First-principles data

polar orthorhombic (Pca21) HfO2 with Ca on 3.12% of the cation sites, compensating vacancies on 1.56% of the O sites and uncompensated vacancies on 3.12% of the O sites, stress-free, one quasi-random Hf31CaO61 cell, single domain, axis 1 the long one and 3 along the polarization as counted from fluorite by HSE06 (remark: not checked against measurements) -> piezoelectric constant d33 -2.0 pm/V, piezoelectric constant d31 -3.1 pm/V, piezoelectric constant d32 -1.5 pm/V, piezoelectric constant d15 -3.3 pm/V, piezoelectric constant d24 5.3 pm/V, piezoelectric constant d33,f of a clamped film (along c) -3.36 pm/V
La,Y-codoped polar orthorhombic (Pca2_1) Hf0.5Zr0.5O2 with La on 6.25% and Y on 6.25% of the cation sites and compensating vacancies on 3.12% of the O sites, stress-free, one quasi-random Hf14Zr14La2Y2O62 cell, single domain, axis 1 the long one and 3 along the polarization as counted from fluorite by HSE06 (remark: not checked against measurements) -> piezoelectric constant d33 -0.9 pm/V, piezoelectric constant d31 -1.4 pm/V, piezoelectric constant d32 -1.7 pm/V, piezoelectric constant d15 1.1 pm/V, piezoelectric constant d24 8.2 pm/V, piezoelectric constant d33,f of a clamped film (along c) -1.85 pm/V
polar orthorhombic (Pca21) Hf0.5Zr0.5O2 with Al on 3.12% of the cation sites and P on 3.12% of the cation sites, stress-free, one quasi-random Hf15Zr15AlPO64 cell, single domain, axis 1 the long one and 3 along the polarization as counted from fluorite by LDA (remark: not checked against measurements; uncertain, as one strain is very soft) -> piezoelectric constant d33 -2.4 pm/V, piezoelectric constant d31 -1.5 pm/V, piezoelectric constant d32 -2.1 pm/V, piezoelectric constant d15 -2.2 pm/V, piezoelectric constant d24 9.3 pm/V
wurtzite AlN with Mg on 25% of the cation sites and Zr on 25% of the cation sites, with the dopants confined to every second basal plane, stress-free, Al24Mg12Zr12N48 cell, single domain by HSE06 (remark: the same calculation in r2SCAN+rVV10 missed its lab check) -> piezoelectric constant d33 20.5 pm/V, piezoelectric constant d31 -7.5 pm/V, piezoelectric constant d15 -5.0 pm/V, piezoelectric constant d33,f of a clamped film (along c) 11.30 pm/V